PBE+D3(BJ) run on zinc silicon nitride (#156), neutral Vac_{Zn}, 36 atoms per supercell (remark: doubtful) finished: net spin magnetization integrated over the cell = 0.222 Bohr magnetons, max. atomic spin moment ms = 0.078 Bohr magnetons
PET-OMAD-S (machine-learned potential) run on ordered Au5Sb0.5As0.5 (#155) (remark: doubtful: the cell and its end members may not have kept one structure) finished: Au5Sb–Au5As mixing energy (R32 endmembers as reference) = 0.912 meV/atom
MACE-MPA-0 (machine-learned potential) run on Al4 Co1 Ru1 (#166), neutral Vac_{Al} (10-fold site), 24-atom host supercell, chemical potentials taken from the elemental phases finished: E_form = 2.09 eV
GGA-PBE run on SiGe3 (R3m), (11-20) surface, 6.0 Å film, hydrogen-capped finished: conduction band minimum below the vacuum level = 3.36 eV
GGA-PBE run on As1 P1 Si1 Zn1, (11-20)-oriented slab, thickness ≈ 8 Å, indices referred to the ordered cell finished: conduction band minimum below the vacuum level = 4.81 eV
r²SCAN run on O8 Ru3 W1 (#47), neutral Vac_{O} (site 4 of 4), 24 atoms per supercell (remark: doubtful: the cells may differ in a second way, such as a distortion that only some of them made, so their differences needn't come from the stated change) finished: DOS near EF (about ±0.4 eV) = 0.699 states/eV per atom
GGA-PBEsol run on Cr3 Ni1 Sb4 (#164), (10-10)-oriented surface, film 10.3 angstroms in thickness finished: total magnetic moment per atom = 1.11 μB/atom
GGA-PBE run on pyrite-type platinum dibismuthide (#205), (001)-oriented surface, film 6.8 angstroms in thickness finished: workfunction = 4.17 eV
PET-MAD-S 1.6 (machine-learned potential) run on Pt3TeSe5 (P3m1), neutral Se vacancy (site 5 of 5), 36-atom cell, from the pure elements (remark: doubtful: it includes the strain energy of another functional's geometry) finished: E_form = 2.00 eV
GGA-PBE run on Al1 B1 P2 (#160), (11-20)-oriented surface, film 5.3 angstroms in thickness (remark: doubtful: it includes the strain energy of another functional's geometry) finished: surface energy per unit area = 0.72 J/m^2
SevenNet-l3i5 (machine-learned potential) run on Ag1 Li1 O6 Ta2 (#155) finished: GH = 70.75 GPa, isotropic Young's modulus in the Voigt–Reuss–Hill (VRH) scheme = 182.4 GPa, maximum zone-centre phonon frequency ω_max of the modelled cell = 880.8 1/cm, Poisson's ratio νH in the Hill approximation = 0.289, speed of sound (longitudinal, polycrystalline) = 5.435 km s⁻¹, transverse acoustic velocity vT in polycrystalline form = 2.961 km s⁻¹
SevenNet-l3i5 (machine-learned potential) run on Cl1 Cs4 F2 I1 (#83) finished: bulk modulus K = 13 GPa
r²SCAN run on ordered Sn0.5Si0.5O2 (#7) finished: directional harmonic mean hole mass ⟨1/mh*⟩⁻¹ = 3.341 m_0
r²SCAN run on In2 N3 Sc1 (#36), (100)-oriented surface, film 5.3 angstroms in thickness finished: calculated bandgap = 1.07 eV
GGA-PBE run on HfZrZn2 (P4mm) finished: cell parameter a = 3.064 Å, unit-cell edge length c = 7.946 Å, theoretical density = 8.912 g/cm3, average nearest-neighbor distance ⟨dNN⟩ = 2.825 Å, shortest interatomic distance = 2.673 Å
PBEsol+D3 run on ordered Ga0.5Al0.5As, (11-20)-oriented slab, ~10 Å thick ({110} of the parent cubic lattice), outermost As replaced by Sb finished: ionization energy = 4.67 eV